We ran ωB97X-D3(BJ) on an intermediate of the gas-phase ligand exchange Ru(Me-amd)2(CO)2 + BCl3 → Ru(Me-amd)Cl(CO)2 + BCl2N(C(CH3)(NCH3))(CH3) (singlet, with both the old and the new bonds; Me-amd: N,N'-dimethylacetamidinate) and found that its Ru-N bond length (bond that breaks during the reaction) is 2.15 Å, its Mayer bond order for the ruthenium–nitrogen bond that undergoes cleavage in the reaction is 0.40, its B-Cl bond length (bond that breaks during the reaction) is 1.96 Å, its Mayer bond order for the boron–chlorine bond that undergoes cleavage in the reaction is 0.79, its Ru-Cl internuclear distance for the bond formed in going from reactants to products is 2.41 Å and its Ru-Cl Mayer bond order (bond formed by the reaction) is 0.61.